Crystal & Space group & System & Method & Lowest Γ-point phonon frequency excluding acoustic modes (imaginary reported as negative) [cm⁻¹] \\
\hline
PdAu2Zn2 & R-3m & at 6 GPa & DFT-PBEsol & 104.5 \\